First-principles data

formula & space group & method & net magnetization [μ_B/atom] \\
\hline
ScSeBr & Pmmn & HSE06+D3 & 0.00 \\
RbPd2Se3 & R-3m & r2SCAN+rVV10 & 0.00 \\
monoclinic Pb$_3$(PO$_4$)$_2$ & C2/c, #15 & r2SCAN+rVV10 & 0.00 \\
Cs2TiN2 & Ibam & r2SCAN & 0.00 \\